amorphous phase of CaMgSi2O6, reaction Ca-O + HF → Ca-F + H-O of one molecule with one Ca-O bond, at one Ca–O bond of 2.31 Å, chosen for a low-energy transition state, attacked Ca 6-coordinate in O, leaving O bonded to 1 Si and 2 Ca at 108° and 132° to the bond, post-reaction structure / r2SCAN+rVV10 (remark: a learned potential made the glass; other bonds change too; the molecule falls apart with no barrier; the attacked bond doesn't fully break) / distance from the attacked Ca to the leaving O: 2.51 Å / distance from the attacked Ca to the molecule's F: 2.28 Å / distance from the molecule's F to the transferred H: 2.29 Å / distance from the leaving O to the transferred H: 1.05 Å